Calculations on an ordered monolayer of the phosphonic acid C11H25O4P (R-PO(OH)2 → RPO3H* + ½ H2, R = 11-hydroxyundecyl) on pristine (111) facet of Ag (molecular coverage 3.97 nm⁻², 2 per periodic cell) with BEEF-vdW on rev-vdW-DF2 geometries (remark: this kind of calculation missed its lab check; such changes were mostly too negative) yield a change in work function on coating of 0.33 eV.

With r²SCAN on r²SCAN+rVV10 geometries, we obtain for one H2 molecule in CaMgSi₂O₆ in the amorphous state (at one cell's bottleneck, in a ring of 2 Ca, 1 Mg, 4 Si and 7 O atoms, centred 1.47 Å from the nearest atom of the undisturbed glass, closest contact H to O 1.75 Å) (remark: not checked against measurements; a learned potential made the glass; bonds of the glass change) a barrier to permeation (highest point of the easiest path through the glass, relative to the free gas) of 1.04 eV and a barrier to diffusion (highest point of the easiest path through the glass, relative to the lowest site) of 1.14 eV.

With DFT-HSE06, we obtain for a vacancy on the Ga site near the interface of Si₃N₄ on both polar surfaces of Al₀.₂₅Ga₀.₇₅N (3.9 Å into Al₀.₂₅Ga₀.₇₅N from interface 2, N-polarity (000-1) face of Al₀.₂₅Ga₀.₇₅N touching Si₃N₄, 4 bonds to N) (remark: one site in one model; the defect moves or rebonds away from this site; this method missed its lab check) a transition level above valence band of amorphous Si3N4 (+3/+1) of 0.59 eV and a transition level below conduction band of amorphous Si3N4 (+3/+1) of 3.86 eV.

Calculations on an Ag atom inserted into amorphous TiO₂ (net charge +1, mean of the cells) with PBEsol on r²SCAN geometries (remark: not checked against measurements; a learned potential made the glass; a lower path may be missing) yield a barrier to migrate 10 Å from its lowest site of 1.33 eV.

With DFT-r2SCAN, we obtain for non-polar orthorhombic (Pbcn) Hf0.5Zr0.5O2 with Sn on 6.25% of the cation sites (clamped to the polar phase's (111) plane at +2% biaxial strain, in its own lowest orientation, one quasi-random Hf15Zr15Sn2O64 cell) (remark: not checked against measurements) an energy relative to the polar Pca21 film of 15.4 meV per formula unit.

With LC-ωPBE-D3(BJ)/SMD//B3LYP-D4, we obtain for Ge–O bond cleavage in Ge(SiH₃)₃-OH (a cluster model of SiGe) by F⁻ in aqueous solution (3 additional explicit H₂O, etchant at 1 mol L⁻¹, associative reaction path) (remark: this method missed its lab check; in ωB97M-V/SMD it lies below a neighboring minimum, so is no barrier from that side) a Gibbs energy of the second transition state relative to the separated reactants (H transfer, 25 °C) of 72.2 kJ/mol and a Gibbs energy of the third transition state relative to the separated reactants (Ge-O breaks and H transfer, 25 °C) of 85.2 kJ/mol.

With DFT-HSE06, we obtain for a Re(Ga) center in β-Ga₂O₃ (charge +2, spin 1, on the Ga site with 6 O at a mean 2.00 Å, about C1 symmetry, nucleus: Ga with 6 O at 1.90 to 2.18 Å, 3.14 Å from the atom with the most spin) (remark: the isotropic part lacks core polarization) an isotropic ⁶⁹Ga hyperfine coupling a of 62.6 MHz and an axial ⁶⁹Ga hyperfine coupling b (A∥ = a + 2b) of 2.01 MHz.

Calculations on the uncharged aqueous species [TaO(C₆H₈N₃O₂)(OH)₂] (distorted octahedral, singlet, ligand bound by 1 amine N, 1 carboxyl O and 1 ring N, protonated at ring N; ligand, in any protonation state: L-histidinate) with ωB97M-V/SMD//B3LYP-D4 with no outer waters yield a HOMO energy of -9.013 eV, a LUMO energy (may be a diffuse state) of 0.812 eV, a continuum solvation energy of -203.2 kJ/mol and a dipole moment of 19.19 D.

With HSE06 at r²SCAN's lattice, we obtain for Al on Ge's site next to Si on Ge's site in α-quartz GeO2 (P3121) (charge -1, C1 symmetry, local vibrational mode: the 3rd highest of 11) (remark: its lab check passed, but had no case like this; may lie within the host's longitudinal optical band) a harmonic wavenumber of 1021 cm-1.

With LAK on r²SCAN geometries, we obtain for an O atom (bonded to 3 Ga at 1.85 to 2.08 Å) in amorphous In-Ga-Zn-O (In:Ga:Zn = 1:4:1) (defect-free quenched configuration #6) (remark: such values missed their lab check; a learned potential made the glass) a quadrupole coupling C_Q of ¹⁷O of 4.99 MHz.

Calculations on an O atom (bonded to 2 Ga and 1 Zn; 2.58 Å from the defect) at an O vacancy (charge +2; the missing O was bonded to 2 Ga and 2 Zn; nearest metals Ga at 2.1 Å, Ga at 2.3 Å, Zn at 2.4 Å, Zn at 2.7 Å and Ga at 3.6 Å) in Ga-Zn-O in the amorphous phase (Ga:Zn at. ratio 2:1) with HSE06 on r²SCAN geometries (remark: such values missed their lab check; a learned potential made the glass) yield a quadrupole coupling C_Q of ¹⁷O of 5.57 MHz.

With rev-vdW-DF2, we obtain for the SiHI₂–H bond-breaking step SiH₂I₂* → SiHI₂* + H* on Si-terminated TaSi₂(10-12) with 7.9 CH₃O nm⁻² preadsorbed (supercell area of 1.53 nm²) (remark: not checked against measurements; the surface itself rearranges; the layer rearranges into a lower form than its reference; an adsorbed state may be short-lived; it may split as it lands; the layer has a lower arrangement that the search missed; the search may have missed a lower arrangement of the layer; may include a further rebuilding of the surface) a reaction energy (each species adsorbed separately) of -0.07 eV.

With r²SCAN ΔSCF on r²SCAN+rVV10 geometries, we obtain for a surface Cu atom (bonded to H and O, and to Si of the adsorbate; 0.6 Å below the adsorbate-free surface's top heavy atom) beside reacted SiH4 (split into SiH3 (on Cu and O) and H (on Cu)) on clean Cu₂O(111) surface (coverage = 0.81/nm2) (remark: its lab check passed, but had no case like this; another termination may be more stable; the surface is metastable, as it has a lower form; includes a rearrangement of the slab; its calibration, in a metal, may not carry over; other products may be lower; less sure for a transition metal in a compound) a core-level Cu 2p3/2 binding energy (from the vacuum level of the adsorbate-free surface, calibrated to one measured line) of 938.10 eV.

Calculations on Rh at the Σ13 (431)[-111] symmetric tilt grain boundary in bcc Mo (1.01 nm² per solute atom) with DFT-PBEsol (remark: only its sign in r2SCAN was checked against measurements) yield a Rice-Wang change in the work of separation per solute atom (negative if embrittling) (solute at its most stable site on either fracture surface) of -0.25 eV.

With r²SCAN+rVV10//rev-vdW-DF2, we obtain for AlH(CH₃)₂* dissociation into Al(CH₃)₂* and H* on Al-terminated RuAl(100) with 5.6 preadsorbed Cl atoms per nm² (supercell area of 1.07 nm²) (remark: this method puts whole depositions too far uphill; the search may have missed a lower arrangement of the layer) a reaction energy (each species adsorbed separately) of -0.16 eV.

With HISS + one-dimensional multiphonon theory with HSE06 coupling, we obtain for V(Si)–Hᵢ in zincblende Si₀.₅Ge₀.₅ (F-43m, #216) (ordered alloy, total magnetic moment 2 μB for q = -1 and 1 μB for q = -2) (remark: the spin is unsure; from an extrapolated curve; such values missed their lab check badly, and real capture can be far faster) a direct multiphonon capture cross-section at 300 K (electron capture at charge -1) of 1.4e-16 cm².

With DFT-r2SCAN, we obtain for O on Se's site next to interstitial H in 2H-WSe2 (P63/mmc) (2H polytype, at the measured lattice, charge +1, C3v symmetry, local vibrational mode: the 4th highest of 4, 2-fold degenerate) a harmonic wavenumber of 400 cm-1, a harmonic wavenumber (D in place of the defect's H) of 374 cm-1 and a harmonic wavenumber (¹⁸O in place of ¹⁶O at the defect's O) of 381 cm-1.

Calculations on Y(Al)–Nᵢ in AlN (charge +1, spin 1, about C1 symmetry, nucleus: Al with 4 N at 1.81 to 1.86 Å, 1.81 Å from the atom with the most spin) with PBEsol on HSE06 geometries (remark: the isotropic part lacks core polarization) yield an isotropic ²⁷Al hyperfine coupling a of 11.9 MHz and an axial ²⁷Al hyperfine coupling b (A∥ = a + 2b) of 3.84 MHz.

With DFT-PBEsol, we obtain for the band of the bend of OH bonded to two Hf (the 4th highest in wavenumber of 4 such; one mode per cell) at the reacting site after the step O-H* + Si(nPr)Cl3 → O-Si(nPr)Cl2* + HCl on HfO₂(-111) (monoclinic, hydroxylated, terminal OH 2.3/nm², bridging OH 2.3/nm²) (1.3 nm² surface cell) (remark: not checked against measurements; the product may have lower forms; rough, from few k-points) an infrared intensity (per cell, summed over both in-plane directions) of 240 km/mol.

With r²SCAN+rVV10, we obtain for 4-layer GaSe with AbbA CaaC AbbA BaaB stacking (stacking notation starts at the bottom, capitals mark anions) (remark: not checked against measurements) a mean electrostatic potential at layer 2's atoms minus layer 1's (from the bottom) of 25.5 mV, an electron transfer upward from layer 1 to layer 2 of -0.72 ×10¹² cm⁻², a mean electrostatic potential at layer 3's atoms minus layer 2's (from the bottom) of -18.8 mV, an electron transfer upward from layer 2 to layer 3 of 0.67 ×10¹² cm⁻², a mean electrostatic potential at layer 4's atoms minus layer 3's (from the bottom) of -7.1 mV and an electron transfer upward from layer 3 to layer 4 of 0.04 ×10¹² cm⁻².

Calculations on the gas-phase dissociation Al(NMe2)2⁺ → Al(NMe2) + NMe2⁺ (rearranged) with ωB97M-V//ωB97X-D3(BJ) (remark: not checked against measurements) yield a dissociation energy at 0 K of 1.41 eV.

Calculations on the reaction Ir(CH2CHCH2)(CO)* → Ir(CH2CHCH2)* + CO* on Ir(100) with r²SCAN+rVV10//rev-vdW-DF2 (remark: this method puts whole depositions too far uphill) yield a reaction energy (each species adsorbed separately) of -0.08 eV.

Calculations on F(O)–Y(Hf) in hafnon (HfSiO₄) (charge +1, spin 1/2, about Cs symmetry, nucleus: F with 1 Si at 1.66 Å, 1 Y at 2.30 Å and 1 Hf at 2.51 Å, part of the defect, 4.33 Å from the atom with the most spin) with DFT-HSE06 (remark: in a test radical the isotropic part was over 25% off the all-electron value) yield an isotropic ¹⁹F hyperfine coupling a of -0.47 MHz and an axial ¹⁹F hyperfine coupling b (A∥ = a + 2b) of 0.79 MHz.

Calculations on gaseous CH2FCH2F (name: 1,2-difluoroethane) with binary-encounter-Bethe (BEB) theory on G0W0 levels//ωB97X-D3(BJ) (remark: not checked against measurements) yield an electron-impact ionization rate coefficient (Maxwellian electrons, kT = 2 eV) of 3.5e-17 m³/s, an electron-impact ionization rate coefficient (Maxwellian electrons, kT = 3 eV) of 4.8e-16 m³/s, an electron-impact ionization rate coefficient (Maxwellian electrons, kT = 5 eV) of 4.8e-15 m³/s and an electron-impact ionization rate coefficient (Maxwellian electrons, kT = 10 eV) of 3.5e-14 m³/s.